DFT results

formula; symmetry; case; theory; remark; mean electron effective mass [m_e]
SnLi4SiS6; No. 8; -; r2SCAN+SOC; doubtful; 0.43
TaLaSr2O6; No. 148; -; DFT-r2SCAN; -; 0.72
CaF2; No. 225; biaxial ε_∥ = -3%, (110) plane; SCAN+rVV10; -; 0.56
TlAg2RbSe2; No. 164; -; DFT-r2SCAN; -; 0.08
BiLiBa; No. 194; +1.8% shear deformation between [0001] and [1-100]; DFT (LDA); -; 0.07
CdZnCaSO6; No. 146; -; DFT (LDA); -; 0.34
MgRbCsI4; No. 65; -; r2SCAN+rVV10; -; 0.46
BiCaSe2F; No. 129; -; DFT-PBEsol; -; 0.15
ZnHgMg2S4; No. 121; -; DFT-HSE06; -; 0.22
Sr2MgH6; P-3m1; +2% uniaxial strain along [11-20]; DFT-PBEsol; doubtful; 0.40
NbInO4; No. 13; biaxial ε_∥ = +2%, (001) plane; DFT-r2SCAN; doubtful; 1.52
BiAuO2; No. 194; -; LDA+U; -; 0.43
CS14; No. 166; under 0.5 GPa; rVV10; -; 0.48
C6H12N2S4; P-1; -; rVV10; doubtful; 0.61
HfSe2; No. 137; -; r2SCAN+rVV10; -; 0.45
CdClI; No. 11; -; TASK; -; 0.85